Calculated properties

Within harmonic transition-state theory on RPBE//rev-vdW-DF2, the reaction SiH3Br* → SiH3* + Br* on Si-terminated NbSi2(10-12) (remark: it probably has a faster way to split) is found to have a log10(k1/s⁻¹), forward step, T = 200 °C of 11.1, a log10(k1/s⁻¹), forward step, T = 300 °C of 11.3, a log10(k1/s⁻¹), forward step, T = 400 °C of 11.5, a log10 of the reverse rate constant in s⁻¹ at 300 °C, per site at unit coverages of 5.9 and a log₁₀ of the surface reaction probability per collision from the gas phase at 300 °C of -3.6.
Within harmonic transition-state theory on RPBE//rev-vdW-DF2, the decomposition of chemisorbed or physisorbed CH₃F to surface-bound CH₃ and F on Al/Co-terminated CoAl(110) is found to have a log10(k1/s⁻¹), forward step, T = 200 °C of 5.3, a log10(k1/s⁻¹), forward step, T = 300 °C of 6.7, a log10(k1/s⁻¹), forward step, T = 400 °C of 7.7, a log10 of the reverse rate constant in s⁻¹ at 300 °C, per site at unit coverages of -2.4 and a log₁₀ of the surface reaction probability per collision from the gas phase at 300 °C of -8.6.